## gas-phase cleavage of the parent ion WO(OH)⁺ into the fragment ion W(OH)⁺ and atomic O
ωB97M-V//ωB97X-D3(BJ) results
remark: not checked against measurements
dissociation energy D_0: 6.84 eV